Calculations on a neutral Zn vacancy in rock-salt ZnO [Fm-3m] (54-atom cell) with HSE06+D3(BJ)-ATM yield a calculated largest energy gap near the Fermi level of 2.721 eV, a calculated energy gap between occupied and unoccupied states of 0.000 eV and a largest local spin magnetic moment μ_spin of 0.151 μ_B. As measured, undoped ZnO (phase not stated) has a band gap of 3.37 eV (intrinsic ZnO).